| crystal | symmetry | theory | result |
|---|---|---|---|
| monoclinic NbVO4 | C2/m | r2SCAN+U | average net Bader charge per Nb atom 2.84 e; average net Bader charge per V atom 2.01 e; average net Bader charge per O atom -1.21 e |
| C5H4ClIN4O | P21/c | r2SCAN+rVV10 | average net Bader charge per C atom 0.89 e; average net Bader charge per H atom 0.49 e; average net Bader charge per O atom -1.23 e; average net Bader charge per N atom -1.29 e; average net Bader charge per I atom 0.20 e; average net Bader charge per Cl atom -0.17 e |
| triclinic NaCoHP2O7 | P1 | r2SCAN+U | average net Bader charge per Na atom 0.91 e; average net Bader charge per Co atom 1.50 e; average net Bader charge per H atom 0.66 e; average net Bader charge per P atom 3.88 e; average net Bader charge per O atom -1.55 e |
| trigonal RaBiAtO6 | P312 | r2SCAN meta-GGA | average net Bader charge per Ra atom 1.74 e; average net Bader charge per Bi atom 2.58 e; average net Bader charge per At atom 2.73 e; average net Bader charge per O atom -1.18 e |